ωB97M-V//ωB97X-D3(BJ) gives F⁺ elimination from SiHF₂Cl⁺ in vacuum to yield SiHFCl (remark: not checked against measurements) a 0 K dissociation energy of 12.12 eV.
ωB97M-V//ωB97X-D3(BJ) predicts that the gas-phase dissociation WOF4(OMe2)⁻ → WOF3(OMe2)⁻ (as loosely held pieces) + F (remark: not checked against measurements; a ground state's spin is unsure) has a 0 K dissociation energy of 5.54 eV.
ωB97M-V//ωB97X-D3(BJ) predicts that O⁺ elimination from HNO⁺ in vacuum to yield NH (remark: not checked against measurements; unsure, as CCSD(T) disagrees) has a 0 K dissociation energy of 8.77 eV.
ωB97M-V//ωB97X-D3(BJ) gives removal of one neutral oxygen atom from IrOBr₂⁺ in vacuum to leave IrBr₂⁺ (remark: not checked against measurements; a ground state's spin is unsure) a 0 K dissociation energy of 4.30 eV.
ωB97M-V//ωB97X-D3(BJ) gives the gas-phase dissociation TaF5(C2H4)⁺ (in loosely held pieces) → TaF4(C2H4)⁺ + F (remark: not checked against measurements; DFT may falsely share the charge between the ion's pieces) a 0 K dissociation energy of 2.82 eV.
ωB97M-V//ωB97X-D3(BJ) gives the gas-phase dissociation MoO2MeCl⁻ → MoO2Me⁻ + Cl (remark: not checked against measurements; a ground state's spin is unsure) a 0 K dissociation energy of 4.76 eV.
ωB97M-V//ωB97X-D3(BJ) predicts that the reaction SiH₂(AsH₃)⁺(g, rearranged) → SiH(AsH₃)⁺(g) + H(g) (remark: not checked against measurements) has a 0 K dissociation energy of 2.86 eV.
ωB97M-V//ωB97X-D3(BJ) gives the C₆H₆⁺ + W dissociation channel of gaseous W(C₆H₆)⁺ (remark: not checked against measurements; a ground state's spin is unsure) a 0 K dissociation energy of 5.21 eV.
ωB97M-V//ωB97X-D3(BJ) gives removal of one neutral iodine atom from InH₂I⁺ in vacuum to leave InH₂⁺ (remark: not checked against measurements) a 0 K dissociation energy of 0.75 eV.
ωB97M-V//ωB97X-D3(BJ) predicts that the gas-phase dissociation GaH2(NHtBu)⁻ → GaH(NHtBu) + H⁻ (remark: not checked against measurements; the ion is at best metastable) has a 0 K dissociation energy of 2.61 eV.
ωB97M-V//ωB97X-D3(BJ) predicts that the gas-phase dissociation nBuOH⁺ (rearranged) → nBu⁺ (rearranged) + OH (parent molecule: 1-butanol) (remark: not checked against measurements) has a 0 K dissociation energy of 1.51 eV.
ωB97M-V//ωB97X-D3(BJ) predicts that the gas-phase dissociation SnCl3(dmae)⁻ → SnCl3 + dmae⁻ (dmae: 2-dimethylaminoethoxo) (remark: not checked against measurements) has a 0 K dissociation energy of 3.77 eV.